the study of adsorption in HSE06+D4 (starting from r2SCAN's structures) predicts that the (10-11) surface of CoNi3As8 (space group R-3) (remark: on one of two sides that nearly tie) has a ΔE_Cl* (HSE06+D4) of -0.87 eV.
the study of adsorption in HSE06+D4 (starting from r2SCAN's structures) gives the AlTiPt₂(10-12) surface (space group No. 194) a ΔE_Cl* (HSE06+D4) of -2.43 eV.